Computed values

r2SCAN+rVV10 gives a 3-layer WSe2 slab with the stacking sequence AbA-BaB-AbA (sites lettered from the bottom, anions in capitals) (remark: not checked against measurements) an atom-averaged electrostatic potential of layer 2 minus that of layer 1 (counting from the bottom) of 7.0 mV, a sheet density of electrons donated by layer 1 to layer 2 above of -0.09 ×10¹² cm⁻², an atom-averaged electrostatic potential of layer 3 minus that of layer 2 (counting from the bottom) of -7.0 mV and a sheet density of electrons donated by layer 2 to layer 3 above of 0.09 ×10¹² cm⁻².
r2SCAN+rVV10 gives a 4-layer stack of BN in Ab Bc Cb Ac stacking (sites lettered from the bottom, anions in capitals) (remark: not checked against measurements) an atom-averaged electrostatic potential of layer 2 minus that of layer 1 (counting from the bottom) of 141.6 mV, a sheet density of electrons donated by layer 1 to layer 2 above of -3.28 ×10¹² cm⁻², an atom-averaged electrostatic potential of layer 3 minus that of layer 2 (counting from the bottom) of 0.0 mV, a sheet density of electrons donated by layer 2 to layer 3 above of 0.00 ×10¹² cm⁻², an atom-averaged electrostatic potential of layer 4 minus that of layer 3 (counting from the bottom) of -141.6 mV and a sheet density of electrons donated by layer 3 to layer 4 above of 3.28 ×10¹² cm⁻².
optB86b-vdW gives a 5-layer stack of MoS2 in AbA BcB CaC AcA CaC stacking (sites lettered from the bottom, anions in capitals) (remark: not checked against measurements) an atom-averaged electrostatic potential of layer 2 minus that of layer 1 (counting from the bottom) of -50.1 mV, an atom-averaged electrostatic potential of layer 3 minus that of layer 2 (counting from the bottom) of -59.2 mV, an atom-averaged electrostatic potential of layer 4 minus that of layer 3 (counting from the bottom) of -1.6 mV and an atom-averaged electrostatic potential of layer 5 minus that of layer 4 (counting from the bottom) of -7.7 mV.
rev-vdW-DF2 with spin-orbit coupling predicts that a 5-layer stack of WS2 in AbA BcB CaC AbA CaC stacking (sites lettered from the bottom, anions in capitals) (remark: not checked against measurements) has an atom-averaged electrostatic potential of layer 2 minus that of layer 1 (counting from the bottom) of -51.7 mV, an atom-averaged electrostatic potential of layer 3 minus that of layer 2 (counting from the bottom) of -60.7 mV, an atom-averaged electrostatic potential of layer 4 minus that of layer 3 (counting from the bottom) of -59.8 mV and an atom-averaged electrostatic potential of layer 5 minus that of layer 4 (counting from the bottom) of 50.7 mV.